Simulation summary

Crystal & Symmetry & Theory & Average volume per atom [Å3/atom] \\
\hline
C$_{11}$H$_{10}$CrO$_3$ & #11 & r2SCAN+rVV10 & 9.9 \\
C$_9$H$_{19}$AlN$_2$ & #59 & r2SCAN+rVV10 & 8.4 \\
calcium manganese aluminum oxide Ca$_4$Mn$_3$AlO$_{10}$ & #6 & r2SCAN+U & 12.0 \\
GdAu$_2$(SO$_4$)$_4$ & #12 & DFT (r2SCAN) & 14.1 \\
Ca$_8$RhPd$_2$ intermetallic & #8 & DFT (r2SCAN) & 30.6 \\
Ti5In2C3 & R-3m & DFT (r2SCAN) & 14.0 \\
SrCa$_2$Sn intermetallic & #63 & DFT (r2SCAN) & 38.4 \\
CrFe5 & C2/m & DFT (r2SCAN) & 11.8 \\